Computed values

Compound; Symmetry; Case; Functional; Remark; Result
As2Au (1 0 0); C2/c, monoclinic; -; RPBE; relaxed again to a volume 8% larger than its try's; "energy of adsorption of COOH (GGA-RPBE) -0.17 eV; energy of adsorption of HCOO (GGA-RPBE) -0.19 eV; difference in adsorption energies ΔΔE_ads(COOH − HCOO) at the RPBE level 0.027 eV"
AgAs2; C2/c; (010) surface; RPBE; relaxed again to a volume 8% larger than its try's; "energy of adsorption of COOH (GGA-RPBE) -0.10 eV; energy of adsorption of HCOO (GGA-RPBE) -0.22 eV; difference in adsorption energies ΔΔE_ads(COOH − HCOO) at the RPBE level 0.122 eV"
GaNi2O4 (1 0 0); Fd-3m, cubic; -; RPBE; -; energy of adsorption of COOH (GGA-RPBE) -1.02 eV
CaFe2As2; I4/mmm; (001) surface; RPBE; -; "energy of adsorption of COOH (GGA-RPBE) -0.86 eV; energy of adsorption of HCOO (GGA-RPBE) -2.77 eV; difference in adsorption energies ΔΔE_ads(COOH − HCOO) at the RPBE level 1.911 eV"
B4Fe4Nd (1 1 0); P42/n, tetragonal; -; RPBE; -; "energy of adsorption of COOH (GGA-RPBE) -1.99 eV; energy of adsorption of HCOO (GGA-RPBE) -2.68 eV; difference in adsorption energies ΔΔE_ads(COOH − HCOO) at the RPBE level 0.687 eV"
kagome Fe3Sn2 (0001); -; -; RPBE; -; "energy of adsorption of COOH (GGA-RPBE) -0.33 eV; energy of adsorption of HCOO (GGA-RPBE) -0.97 eV; difference in adsorption energies ΔΔE_ads(COOH − HCOO) at the RPBE level 0.635 eV"